Simulation summary

Q: What does PBEsol give for a (001) film of TiGe2 (about 11 Å thick, with Nb for the outermost Ti)?
A: The work function is 4.25 eV.

Task: estimate the PBE+D3 result for a sheet of Cu3Bi2 in P-3m1 (2 layers).
Answer: work function 4.08 eV

Q: What does PBE give for a (110)-oriented AlMn3 surface in Fm-3m, cubic (4.0 Å thin film) (remark: not the ground state; doubtful)?
A: The work function is 4.73 eV.

Task: estimate the rev-vdW-DF2 result for a neutral Sb_{Ge} center in a sheet of Ge2Sb2Se5 (simulation box of 36 atoms).
Answer: work function 4.39 eV

Task: estimate the PBEsol result for the (0001) surface of Ni3Sn in P63/mmc (8.4 Å film).
Answer: work function 4.84 eV

Q: What does PBEsol+D3 give for Sn substituting for Ga in a sheet of GaSe (1 in 18) (remark: doubtful)?
A: The work function is 4.01 eV.

Q: What does PBE+D3(BJ) give for a sheet of WMo3Se2Te6 in Pm (2 layers) (remark: doubtful)?
A: The work function is 4.76 eV.

Q: What does LDA give for a (110) film of SnSe (about 11 Å thick) (remark: doubtful: the k-mesh, or the interpolation on it, may be too coarse)?
A: The work function is 4.27 eV.